Computed values

Formula & Symmetry & Functional & Result \\
\hline
Mg4AuTi5O16 & P1 & HSE & calculated Eg^dir 2.03 eV \\
CuMnVO4 & Cmcm & r²SCAN & calculated Eg^dir 1.38 eV \\
CaZrV2O8 & I-4m2 & HSE & calculated Eg^dir 3.98 eV; calculated band gap with SOC 3.98 eV \\
silver orthoborate & R-3c & r²SCAN & calculated Eg^dir 1.34 eV \\
Cu2ZnSiSeS3 & Cm & HSE & calculated Eg^dir 2.27 eV; calculated band gap with SOC 2.27 eV \\
CoTi2O5 & Cmcm & HSE & calculated Eg^dir 3.27 eV; crystal density 4.29 g/cm^3; ΔE vs. competing phases -12 meV/atom \\
double perovskite strontium aluminum tantalate & - & HSE & calculated Eg^dir 5.28 eV; calculated band gap with SOC 5.18 eV; crystal density 6.76 g/cm^3; ΔE vs. competing phases -38 meV/atom \\
Sr5Sn2P6 & Pbam & HSE & calculated Eg^dir 1.04 eV; calculated band gap with SOC 1.01 eV; crystal density 4.07 g/cm^3; ΔE vs. competing phases 2 meV/atom \\
2H delafossite AuAlO2 & - & HSE & calculated Eg^dir 2.59 eV; calculated band gap with SOC 1.73 eV \\
Li2TiN2 & P-3m1 & HSE & calculated Eg^dir 2.59 eV \\
maricite sodium cobalt phosphate & - & HSE & calculated Eg^dir 4.95 eV \\
MgCd2Te3 & Cc & HSE & calculated Eg^dir 2.15 eV \\
CdZn2O3 & Cmc2_1 & r²SCAN & calculated Eg^dir 0.68 eV \\
Mo7CS16 & Cm & HSE & calculated Eg^dir 0.60 eV; calculated band gap with SOC 0.60 eV \\
CuGeAsS & Pca2_1 & HSE & calculated Eg^dir 1.19 eV \\
strontium metavanadate & Pnma & HSE & calculated Eg^dir 4.35 eV \\